Crystal, Symmetry, System, Functional, Distance between the Cu-Cu neighbours that the load stretches most (at 0% tensile strain) [Å], Distance between the Cu-Cu neighbours that the load stretches most (at 1% tensile strain) [Å], Distance between the Cu-Cu neighbours that the load stretches most (at 2.5% tensile strain) [Å], Distance between the Cu-Cu neighbours that the load stretches most (at 3.8% tensile strain) [Å], Distance between the Cu-Cu neighbours that the load stretches most (at 4.4% tensile strain) [Å], Distance between the Cu-Cu neighbours that the load stretches most (at 5% tensile strain) [Å]
Cu, Fm-3m, "ordered La-for-Cu substitution (1 per 16 Cu sites), neutral Cu15La cell with Im-3m symmetry, [110] tension, lateral contraction and shears free to relax", r²SCAN, 2.790, 2.833, 2.895, 2.947, 2.973, 3.000